Simulation summary

* TiSn2O6 (#136): HSE06 calculated band gap 3.58 eV
* vanadium(III) fluoride (#63): HSE06 calculated band gap 3.15 eV